Simulation summary

We ran r2SCAN+SOC + Boltzmann transport on Nb5B6 (Cmmm) (with the a axis shorter than b) (remark: the same calculation in r2SCAN missed its lab check) and found that its electron mean free path λ along a at 295 K, from the ρλ product and the phonon-limited resistivity is 10.5 nm, its b-axis electron mean free path at 295 K, ρλ/ρ_ph is 10.2 nm, its phonon-limited electron mean free path at 295 K along the c axis, calculated as ρλ divided by the phonon-limited resistivity is 9.98 nm, its current-weighted average electronic mean free path in the a direction at 295 K is 11.2 nm, its current-weighted electron mean free path along the b axis at 295 K is 10.9 nm and its current-weighted electron mean free path along the c axis at 295 K is 10.9 nm.

We ran HSE06 ΔSCF on r2SCAN geometries on Mg on Hf's site next to Sc on Hf's site in monoclinic HfO2 (P21/c) (charge -1, atom: Mg with 7 O at 2.03 to 2.30 Å, part of the defect) (remark: such values missed their lab check, which had only other elements; the frozen core may make Mg's shifts 10 to 20% too large) and found that its Mg 2p core-level binding energy shift relative to substitutional Mg on the Hf site in charge state -2 is 0.47 eV.